We ran rVV10 on Ba<sub>5</sub>Ga (#123) and found that its density of states within about 0.2 eV of the Fermi level is 1.489 states/eV per atom, its shear modulus (Hill average) is 6.97 GPa, its Young's modulus (Hill average) is 17.45 GPa, its elastic constant C11 is 28.67 GPa, its elastic constant C12 is 3.44 GPa and its elastic constant C13 is 7.07 GPa.